HISS gives a (010)-oriented surface of orthorhombic Mg-La-Pt-Ag compound Mg4La2PtAg [Amm2, orthorhombic] (6.6 Å slab) a work function of 3.2 eV.
HSE06 predicts that a slab model of the (010) surface of Mn-Fe-Co compound MnFe3Co (slab thickness of about 8 Å, indexed in the ordered cell, Mn atoms nearest the surface replaced with Pd) (remark: doubtful) has a work function of 4.6 eV.